compound & case & theory & remark & barrier to domain-wall motion in the defect-free reference, same wall area [eV] \\
\hline
Y-for-Hf substitution at the (100)-plane 180° ferroelectric domain wall in o-phase (Pca2_1) Hf$_{0.5}$Zr$_{0.5}$O$_2$ & with the tetragonal pattern reversed and the polar layers in register, cations ordered in planes that alternate along c, charge -1, defect at (0, 0, 0) of the non-polar parent's cell, one defect per 51 Å² of wall, wall moving with oxygen crossing the cation plane & PBEsol on r2SCAN+rVV10 geometries & not checked against measurements & 0.116 \\
La-for-Hf substitution at the (010)-plane 180° ferroelectric domain wall in o-phase (Pca2_1) HfO$_2$ & with the tetragonal pattern kept and the polar layers in register, at -1% biaxial strain across the polar axis, charge -1, defect at (0, 0, 0) of the non-polar parent's cell, one defect per 53 Å² of wall, wall moving with oxygen staying in its cation tetrahedron & r2SCAN on r2SCAN+rVV10 geometries & not checked against measurements & 0.235 \\
Al in place of Zr paired with a vacancy of O at the 180° domain wall on (010) in polar orthorhombic (Pca21) ZrO2 & with the tetragonal pattern reversed and the polar layers in register, which is locally Pbca, charge +1, defect at (0, 0, 0) and (0.25, -0.25, 0.25) of the non-polar parent's cell, 3-fold O site, one defect per 54 Å² of wall, wall moving with oxygen crossing the cation plane & LDA on r2SCAN+rVV10 geometries & not checked against measurements & 0.690 \\
Mg_Al at the 180° (21$\bar{3}$0) domain wall in wurtzite AlN & an IDB* with a kink every 2½ cells, whose step moves those kinks, charge -1, one defect per 123 Å² of wall & PBEsol on r2SCAN+rVV10 geometries & not checked against measurements & 1.397 \\
wurtzite AlN with a nitrogen vacancy at a 180° domain wall on the (21$\bar{3}$0) plane & an IDB* with a kink every 2½ cells, whose step moves those kinks, charge +1, one defect per 123 Å² of wall & r2SCAN on r2SCAN+rVV10 geometries & not checked against measurements & 1.519 \\
a vacancy of N at the 180° domain wall on (21-30) in wurtzite GaN & an IDB* with a kink every 2½ cells, whose step moves those kinks, charge +3, one defect per 87 Å² of wall & PBEsol on r2SCAN+rVV10 geometries & not checked against measurements & 1.095 \\
V_O at the 180° domain wall parallel to (010) in the polar orthorhombic Pca2₁ phase of HfO$_2$ & with the tetragonal pattern kept and the polar layers in register, charge +2, defect at (0.25, 0.75, 0.25) of the non-polar parent's cell, 3-fold O site, one defect per 53 Å² of wall, wall moving with oxygen staying in its cation tetrahedron & HSE06 on r2SCAN+rVV10 geometries & not checked against measurements & 0.254 \\
Er_Li at the 180° (11$\bar{2}$0) DW in R3c-LiNbO$_3$ & the Y wall, charge +2, defect at (0.25, 0.25, 0.25) of the non-polar parent's rhombohedral cell, one defect per 82 Å² of wall & r2SCAN+rVV10 & not checked against measurements & 0.212 \\